Calculated properties

Q: What does DFT-r2SCAN give for AlInO3 (space group R32, No. 155) (12% unlike-species pairs, R32 ordering) (remark: doubtful: it includes the strain energy of another functional's geometry)?
A: The energy relative to the R32 ordering with 75% unlike pairs is 8.339 meV per atom.